First-principles data

An In atom (bonded to 1 H at 1.92 Å and 5 O at 2.06 to 2.40 Å; bonded to the added H; 6.3 Å into the amorphous InGaZnO4 from the interface) at an O vacancy with added 2 H (charge +2; 6.8 Å into the amorphous InGaZnO4 from the interface) in a stack of amorphous Al2O3 on amorphous InGaZnO4 was studied in r2SCAN ΔSCF on HSE06 geometries (remark: atoms' shifts narrowly missed their lab check; one small model of the interface; includes a wider rearrangement of the stack; atoms move off their sites), where its XPS binding-energy shift of In 3d from the same atom's defect-free value equals 0.78 eV. A substitutional vanadium impurity at the Ga site in β-Ga2O3 [C2/m] (on the Ga site with 6 O neighbours at a mean 2.00 Å, net spin 0 μB at charge +2 and 1 μB at charge +1, in a metastable form at charge +2) was studied in HSE06 + one-dimensional multiphonon theory (remark: the host also self-traps holes; other routes probably dominate; the repulsion is overstated; such values missed their lab check badly, and real capture can be far faster), where its direct non-radiative multiphonon capture cross-section for holes at 300 K, defect initially in charge state +1 equals 1e-21 cm², its direct non-radiative multiphonon capture cross-section for holes at 150 K, defect initially in charge state +1 equals 4.1e-23 cm², its direct non-radiative multiphonon capture cross-section for holes at 450 K, defect initially in charge state +1 equals 4.4e-21 cm², its Cp (300 K, direct multiphonon capture, defect charge q = +1 before capture) equals 6.3e-15 cm³/s and its Ea(σp) near 300 K, q = +1 before capture equals 0.10 eV. Within LAK on r2SCAN geometries, an O atom (bonded to 2 Ga and 2 Zn; 3.80 Å from the defect) at an O vacancy with one H 3.0 Å away (charge -1; as H on metal; the missing O was bonded to 1 In and 2 Zn; the metals nearest to the vacant site are In at 1.5 Å, Zn at 1.7 Å, Zn at 2.6 Å, Ga at 3.1 Å and Zn at 3.1 Å) in In-Ga-Zn oxide (amorphous, 1:1:4 metal atomic ratio) (remark: such values missed their lab check; a learned potential made the glass; metals trap two of the electrons, and in HSE06 such forms are almost never as stable as charge +1) is found to have a ¹⁷O quadrupole coupling C_Q (eQV_zz/h) of -2.47 MHz. Ta at the Σ9 symmetric tilt GB in fcc Cu with boundary plane (114) and tilt axis [1-10] (substituting for Cu, 0.92 solute atoms per nm²) was studied in LAK + Landauer transport (remark: the same calculation in r2SCAN missed its lab check on pure metals' clean boundaries; a lower structure may exist; may not be converged), where its RA_doped − RA_clean equals 0.202 fΩ m², its area-specific resistance equals 0.324 fΩ m², its mean probability of electron backscattering at the interface equals 26.8 % and its Landauer conductance per unit area equals 0.8267 ×10¹⁵ S/m². the aqueous cleavage of the Zr-O bond of Zr(OSiH3)2(OH)-OSiH3 (a cluster model of a silicate of Zr) by F⁻ (3 further explicit waters, etchant at 1 mol/L, a path on which the metal first binds the new group) was studied in PBE0-D3(BJ)/SMD//B3LYP-D4 (remark: this method missed its lab check; the change with temperature is unreliable; the metal has fewer neighbors than in many solids, so may react far more easily than its film; the metal may hold too few waters; ωB97M-V's barriers on metals are below measured ones; forms with a further bridge, which can be much lower, were left out), where its log₁₀(k_TST/s⁻¹) per bond (80 °C, [etchant] = 1 M) equals 5.7. The Al_Zn–P_Te pair in ZnTe (charge 0, C3v symmetry, local vibrational mode: the 5th highest of 6 found about its light atoms, mostly of atoms other than the defect's P and Al, in a phonon gap) was studied in DFT-r2SCAN (remark: the defect has a further local mode, which wasn't calculated; further local modes may be missing), where its normalized kinetic energy distribution (KED) weight of the Te atom contributing 4th most to the mode out of 4 nearby equals 0.02. Within BEEF-vdW on rescaled rev-vdW-DF2 geometries, atomic B on the Rh(211) stepped surface (1.4 B atoms/nm², most stable site) (remark: the same calculation in rev-vdW-DF2 missed its lab check on pure metals) is found to have a reaction energy ΔE of BH3(g) → B(ads) + 3/2 H2(g) (ΔE < 0 exothermic) of -1.85 eV. An N atom (bonded to 2 C and Hf, and to Si of the surface) of intact adsorbed Hf(NMe2)4 on Si0.5Ge0.5(100), with OH on each dimer's Si and H on its Ge, on alternate sides of the row (coverage 0.82 per nm²) was studied in r2SCAN on r2SCAN+rVV10 geometries (remark: one random arrangement of the alloy; at best metastable, as a reacted form is lower), where its Bader effective charge of nitrogen in the ground state equals -1.45 e, its q_Bader(N) with the core hole (hole charge included) equals -1.29 e and its Bader electrons gained by the adsorbate upon core-hole creation (overestimates the charge transfer) equals 0.21. A Ga atom (bonded to 4 O; 2.39 Å from the defect) at an O vacancy holding two H (charge +2; as one H on metal and a hydroxyl; the missing O was bonded to 4 Zn; nearest metals Zn at 1.8 Å, Zn at 2.1 Å, Zn at 2.7 Å, Zn at 2.9 Å and Ga at 3.5 Å) in In-Ga-Zn oxide (amorphous, 1:3:6 metal atomic ratio) was studied in LAK on r2SCAN geometries (remark: such values missed their lab check; a learned potential made the glass), where its gallium-71 quadrupolar coupling C_Q equals 25.0 MHz. Within HSE06 on r2SCAN+rVV10 geometries, wz-Zn0.67Mg0.33O with Al and compensating vacancies on 4.17% and 2.08% of the cation lattice sites, respectively (stress-free, one quasi-random Zn29Mg16Al2O48 cell, lowest unconstrained path found for polarization reversal in 48 formula units) is found to have a calculated bandgap (at the transition state) of 3.33 eV. Within DFT-r2SCAN, Zn2SnO4 (P4122) with 6.25% of the Zn sites occupied by Mo (1.5×10²¹ cm⁻³) (periodic array of neutral dopants, site beside 6 O, at the undoped r2SCAN lattice) (remark: not checked against measurements) is found to have a mean linear strain ε_lin if the fixed-cell constraint were released of 0.525 %, a relative c-axis expansion expected on cell optimization of 0.582 %, a linear strain transverse to c on releasing the cell constraint of 0.496 %, a linear lattice strain per unit dopant concentration of 3.40 Å³ and a calculated band gap change due to dopant-induced lattice strain alone of -0.067 eV. Within DFT-r2SCAN, Be on Ga's site at the threading screw (c-type) dislocation in GaN [P63mc] (Burgers vector [0001], line along [0001], lowest core structure found, one defect per 10.4 Å of line) (remark: this method missed its lab check in Si; the core shifts or is rebuilt, so it depends on the defects' spacing) is found to have a defect–dislocation interaction energy, attraction counted as positive, Fermi energy 1.02 eV above the valence band edge of 1.87 eV and a defect–dislocation interaction energy, attraction counted as positive, Fermi energy 2.25 eV above the valence band edge of 1.16 eV.